| Crystal | Symmetry | Theory | Result |
|---|---|---|---|
| TaTi4CN4 | P3m1 | SevenNet-0 (machine-learned potential) | energy of formation -1.24 eV/atom |
| YScCuAg intermetallic | F$\bar{4}$3m | GGA-PBEsol | volume 19.9 Å³/atom |